Computed values

When Cu<sub>13</sub>Ge<sub>2</sub>(113) (P-1, triclinic) is calculated with the study of adsorption in HSE06 (starting from r2SCAN's structures), the COOH adsorption energy (HSE06) is -0.13 eV, the HSE06-calculated ΔΔE_ads(COOH − HCOO) is 0.935 eV and the HCOO adsorption energy (HSE06) is -1.07 eV. When Sr<sub>3</sub>Au<sub>3</sub>Al<sub>2</sub>(001) (Cmcm, orthorhombic) is calculated with the study of adsorption in HSE06 (starting from r2SCAN's structures), the COOH adsorption energy (HSE06) is -1.75 eV, the HCOO adsorption energy (HSE06) is -3.10 eV and the HSE06-calculated ΔΔE_ads(COOH − HCOO) is 1.346 eV.